Simulation summary

[hybrid DFT (HSE06)] wurtzite GaN in P63mc, Be on Ga's site next to a vacancy of Ga, charge -1, spin 3/2, about C1 symmetry, nucleus: Ga with 4 N at 1.92 to 1.95 Å, 5.23 Å from the atom with the most spin: ⁶⁹Ga quadrupolar coupling constant CQ = 9.74 MHz, quadrupolar asymmetry parameter ηQ = 0.77, N↑ − N↓ in the atom's Voronoi cell = -0.005 electrons, l = 0 projected spin population in the atom's PAW sphere = -0.006 electrons, p-orbital spin population in the atom's PAW sphere = -0.011 electrons, d-orbital spin population in the atom's PAW sphere = 0.009 electrons
[r2SCAN on HSE06 geometries] β-gallium oxide in C2/m, No. 12, W_{Ga} defect, charge 0, spin 3/2, on the Ga site with 6 O at a mean 2.00 Å, about Cs symmetry, nucleus: Ga with 6 O at 1.92 to 2.08 Å, 3.1 Å from the atom with the most spin, mean of 2 alike: ⁶⁹Ga quadrupolar coupling constant CQ = -7.41 MHz, N↑ − N↓ in the atom's Voronoi cell = 0.015 electrons
[hybrid DFT (HSE06)] m-zirconia, C_{O}–Ga_{Zr} center, charge +2, spin 1/2, on the O site with 3 Zr at a mean 2.09 Å, about C1 symmetry, nucleus: Ga with 1 C at 1.90 Å and 4 O at 1.93 to 2.04 Å, part of the defect, 1.9 Å from the atom with the most spin: ⁶⁹Ga quadrupolar coupling constant CQ = -29.1 MHz, quadrupolar asymmetry parameter ηQ = 0.79, N↑ − N↓ in the atom's Voronoi cell = 0.033 electrons, l = 0 projected spin population in the atom's PAW sphere = 0.016 electrons, p-orbital spin population in the atom's PAW sphere = 0.015 electrons, d-orbital spin population in the atom's PAW sphere = 0.008 electrons
[DD-PBE0 on HSE06 geometries] ordered Hf₀.₅Zr₀.₅O₂ in Pc, No. 7, Ga_{Hf}–Ga_{Hf} center, polar orthorhombic phase, Hf and Zr in alternate (001) planes, charge -1, spin 1/2, about C1 symmetry, nucleus: Ga with 6 O at 1.90 to 2.16 Å, part of the defect, 1.9 Å from the atom with the most spin (remark: this charge is never the stable one): ⁶⁹Ga quadrupolar coupling constant CQ = -19.2 MHz, N↑ − N↓ in the atom's Voronoi cell = -0.010 electrons
[r2SCAN on HSE06 geometries] MgO (magnesium oxide), Ga_{Mg}–Ga_{Mg} center, charge +1, spin 1/2, about C2v symmetry, nucleus: Ga with 6 O at 2.07 to 2.27 Å, part of the defect and with the most spin (remark: this charge is never the stable one): ⁶⁹Ga quadrupolar coupling constant CQ = -0.97 MHz, N↑ − N↓ in the atom's Voronoi cell = 0.362 electrons
[DD-PBE0 on HSE06 geometries] α-alumina, Ga_{Al}–Oᵢ center, charge +1, spin 1/2, about C1 symmetry, nucleus: Ga with 5 O at 1.82 to 2.07 Å, part of the defect, 2.5 Å from the atom with the most spin: ⁶⁹Ga quadrupolar coupling constant CQ = 23.8 MHz, N↑ − N↓ in the atom's Voronoi cell = -0.003 electrons